First-principles data

Compound; Space group; Functional; Result
Mg₃Rh₂Cu; Cmmm; r2SCAN; "elastic constant C11 198 GPa; elastic constant C12 54.6 GPa; elastic constant C13 81.6 GPa; elastic constant C22 194 GPa; elastic constant C23 81.3 GPa; elastic constant C33 168 GPa"
NbCoAuZn; P4mm; r2SCAN; "Drude plasma frequency 4.97 eV; v_F,rms 5.94 ×10⁵ m/s; ρλ 12.7 ×10⁻¹⁶ Ω m²; minimum unscreened plasma frequency 3.63 eV; highest plasma frequency ω_p in any direction 5.52 eV; product of resistivity and electron mean free path along the most favourable axis 10.1 ×10⁻¹⁶ Ω m²"
La2Ge3Si; Fmmm; r2SCAN; g(E_F) 0.53 per eV per atom
Zr2RuPdSb2; I-42d; r2SCAN shifted to the HSE06 gap; "n(E ⊥ c) at 589 nm 5.43; n_c(589 nm) 5.59"
BiV₃O₉; C222₁; r2SCAN; "electron effective mass along c 5.6 m0; electron m* (∥ b) 12 m0; effective electron mass in the a direction 18 m0"
Na₂NiMn₂O₆; C2/m; r2SCAN+U; "n(Ni 3d) per atom summed over filled states 8.2; mean energy of the filled nickel 3d states measured from the valence band edge -2.45 eV; n(Mn 3d) per atom summed over filled states 4.8; mean energy of the filled manganese 3d states measured from the valence band edge -4.12 eV; n(O 2p) per atom summed over filled states 5.0; mean energy of the filled oxygen 2p states measured from the valence band edge -3.06 eV"
TaNbNiP; P2₁/m; r2SCAN; "n(Ta 5d) per atom summed over filled states 4.1; normalized first moment of the occupied Ta 5d projected density of states about E_F -2.76 eV; n(Nb 4d) per atom summed over filled states 4.4; normalized first moment of the occupied Nb 4d projected density of states about E_F -2.80 eV; n(Ni 3d) per atom summed over filled states 8.7; normalized first moment of the occupied Ni 3d projected density of states about E_F -2.71 eV"
Li₂AgNpS₄; P2/m; r2SCAN; "Ag-site V_zz -1.29 ×10²¹ V/m²; η of the EFG at Ag 0.01"